formula, symmetry, system, functional, remark, result
diamond-cubic germanium, -, "Hg_Ge center, global-minimum configuration found for each charge state", hybrid DFT (HSE06), the spin is unsure, lowest eigenvalue of the elastic dipole tensor in charge state 0 (positive for lattice expansion) 2.2 eV; second-largest principal component of the elastic dipole tensor for charge state 0 (positive if the defect expands the lattice) 2.2 eV; largest principal value of the elastic dipole tensor in charge state 0 (positive for lattice expansion) 10.0 eV
wurtzite AlN, P63mc, "Sc on Al's site next to a vacancy of N, charge +2, spin 1/2, about Cs symmetry, nucleus: Al with 4 N at 1.86 to 1.91 Å, 6.17 Å from the atom with the most spin, mean of 2 alike", PBEsol on HSE06 geometries, -, quadrupole coupling constant C_Q(²⁷Al) -3.41 MHz; Voronoi spin population of the atom 0.003 electrons
gas-phase reaction VHCl3 → VCl3 + H, -, -, a collision-limit estimate on CCSD(T)//PBE0-D3(BJ), not checked against measurements; the program warned about an electronic state, log10 of an upper bound on the high-pressure rate constant in s⁻¹ at 200 °C -4.4; log10 of an upper bound on the high-pressure rate constant in s⁻¹ at 300 °C -0.9; log10 of an upper bound on the high-pressure rate constant in s⁻¹ at 400 °C 1.7
reaction iPr-amd* → CH3CH(CH3)NCCH3* + CH3CH(CH3)N* on Co/Si-terminated CoSi2(110), -, "iPr-amd: N,N'-diisopropylacetamidinate", RPBE//rev-vdW-DF2, -, activation energy from the adsorbed reactant 0.91 eV
Al(CH3CH(CH2)CH3)3* → Al(CH3CH(CH2)CH3)2* + CH3CH(CH2)CH3* on Al/Ni-terminated NiAl(110) with 1.8 CH2CHCH2 nm⁻² preadsorbed, -, surface cell area 1.64 nm², RPBE//rev-vdW-DF2, "the barrier may be too high, as the path starts above the reactants' lowest state; the saddle has no imaginary mode on a rigid slab; the layer rearranges into a higher form than its reference, and a lower one may exist; any barrier to entering the layer is left out", "apparent activation barrier, referenced to the gas-phase reactant 1.39 eV"
protolytic elimination of HCl from RuCl3F + HF to form RuCl2F2 in the gas phase, -, -, r²SCAN-D4//ωB97X-D3(BJ), the same calculation in ωB97M-V missed its lab check on activation energies; a ground state's spin is unsure; spin-contaminated, enthalpy barrier at 298 K with respect to the free reactants on the singlet potential energy surface 22.6 kJ mol⁻¹
non-crystalline Ga-Zn oxide of metal composition Ga:Zn = 1:1, -, "O atom (bonded to 2 Ga and 2 Zn; 3.72 Å from the defect) at interstitial H (charge +1; as a hydroxyl; nearest metals Ga at 2.4 Å, Zn at 2.4 Å, Ga at 3.0 Å, Zn at 3.1 Å and Zn at 3.5 Å)", LAK on r²SCAN geometries, "such values missed their lab check; a learned potential made the glass; the sign means little, as η is near 1", oxygen-17 quadrupolar coupling C_Q -3.27 MHz
Si3H8* + I* → SiH3SiH2SiH2* + HI* at the Si-terminated (10-12) facet of NbSi2 with 5.2 I per nm² already preadsorbed, -, surface cell area 1.53 nm², rev-vdW-DF2, "this method missed its lab check on clean surfaces' barriers; the layer rearranges into a higher form than its reference, and a lower one may exist; the barrier may be too high, as the path starts above the reactants' lowest state; the surface itself rearranges", reverse E_a relative to isolated adsorbed products 1.40 eV
amorphous InGaZnO_x (In/Ga/Zn molar ratio 4/1/1), -, nearest metal to an H on metal at an O vacancy holding one H (charge -1; with two electrons trapped on metals), HSE06 ΔSCF on r²SCAN geometries, "not checked against measurements; a learned potential made the glass; without the cell's charged background, about 0.2 eV higher per unit of positive charge; most sites may ionize in a larger cell; some sites aren't minima in HSE06; some sites include a lasting rearrangement of the glass; most sites are probably less stable than at charge +1", "In 3d BE shift vs. the defect-free film's In mean (average of 13 In sites) -0.04 eV; lowest shift in In 3d core-electron binding energy (ΔCEBE) among 13 indium sites, measured from the indium mean in the defect-free film -0.27 eV; highest In 3d core-level shift among 13 In sites, relative to the mean In 3d binding energy of the defect-free film 0.26 eV; ΔBE(In 3d) vs. the defect-free film's In mean, avg. of the 4 sites bonded to 4 O + 1 H 0.01 eV; ΔBE(In 3d) vs. the defect-free film's In mean, avg. of the 8 sites bonded to 5 O + 1 H -0.10 eV"
monoclinic hafnium oxide, #14, "Zr_Hf–Si_Hf center, charge +1, spin 1/2, about C1 symmetry, nucleus: Hf with 7 O at 2.02 to 2.27 Å, 2.15 Å from the atom with the most spin", DD-PBE0 on HSE06 geometries, -, Voronoi spin population of the atom -0.002 electrons
"freestanding corundum-type Al2O3 (α phase, R-3c) nanosheet with (01-12) faces and a thickness of 8 cation layers", -, "planes indexed in a 4.8 Å × 4.8 Å × 13.0 Å cell, 3 O → 2 N exchanges at a coverage of 1 per 24 Å² cell on each face", r²SCAN+rVV10, not checked against measurements, "d_1,2 (cation layers numbered from the surface, mean of both surfaces) 1.343 Å; d_2,3 (cation layers numbered from the surface, mean of both surfaces) 1.990 Å; d_3,4 (cation layers numbered from the surface, mean of both surfaces) 1.454 Å; d_4,5 (cation layers numbered from the surface, mean of both surfaces) 2.046 Å"
Hf at the coincidence-site interface joining Mo(001) to TiN(001), -, "one impurity atom per 0.79 nm², near-coincidence match of 8:9 surface cells, in-plane rotation 45°, misfit accommodated by straining TiN -0.7% and -0.7%", RPBE, "not checked against measurements; an idealized interface, with no sites tried inside the TiN", solute segregation energy to the lowest-energy site from a substitutional site in bulk Mo (negative if bound) -1.18 eV